First-principles data

compound & space group & system & theory & remark & result \\
\hline
GeTc2O6 & P-31m & - & HSE06 hybrid DFT & - & theoretical E_gap 2.9 eV \\
Zr2Co2SnTe & Pmc21 & (012) surface & r²SCAN+rVV10 & - & surface energy per unit area 1.5 J/m² \\
ZnCd2HgSe4 & P-42m & temperature: 300 & r²SCAN+rVV10 & - & κL along the highest-κ direction at room temperature (r2SCAN, BTE) 1.39 W/(m·K); lattice contribution to the thermal conductivity at room temperature (directional average, single isotope per element, r2SCAN + BTE) 1.31 W/(m·K); Γ_4ph/Γ_total of heat-carrying phonons (r2SCAN+vdW, 300 K) 35 %; κ-weighted median phonon MFP (r2SCAN, BTE, 300 K) 9.7 nm; aa component of the lattice thermal conductivity tensor at room temperature (BTE with r2SCAN force constants) 1.25 W/(m·K); b-axis lattice thermal conductivity at room temperature from the Boltzmann transport equation with r2SCAN 1.25 W/(m·K) \\
WLu6O12 & P21/c & - & HSE06 hybrid DFT & - & theoretical lowest direct bandgap 4.29 eV \\
Fe3Mg2GeSi2N8 & P-4 & - & r2SCAN meta-GGA & - & G 90 GPa; E-modulus 233 GPa \\
Ba3Mo4O12 & Im-3m & - & r²SCAN+rVV10 & - & bulk modulus B 190 GPa \\
TiNb3O6 & R-3 & - & r²SCAN+U & - & bulk modulus B 164 GPa \\
wurtzite-derived ZnSiN2 & - & temperature: 300, grain: 20, mass of: Zn, mass: 28.1 & Boltzmann equation in r²SCAN, with Zn's mass set to 28.1 & - & κl,avg (T = 300 K, grain size 20 nm, BTE/r2SCAN, mass of one species altered) 8.73 W/(m·K) \\
CuPt-ordered Ga2AsP & - & - & G0W0 from r²SCAN (with r²SCAN's spin-orbit coupling added) & - & theoretical direct bandgap Eg,dir (G0W0 with SOC) 1.95 eV; theoretical Eg,dir − Eg (G0W0+SOC) 0.00 eV \\
Cd4TeSeS2 & I-42m & - & a model fitted to full electron-phonon transport (PBEsol, on bands fitted to HSE06's, with spin-orbit coupling) & not converged & highest direction-averaged hole power factor (PF), modeled by a fit to full matrix elements 6.2 μW/(cm K²) \\
Pb4SbP3 & P-3 & temperature: 600, bands: hse06, carriers: holes, doping: 19 & perturbation theory (r²SCAN) & - & electronic relative permittivity εel provided to AMSET 16.7 \\
Al2Ga2Au3CuTe8 & P-4 & - & r2SCAN meta-GGA & - & volume 29 A^3/atom \\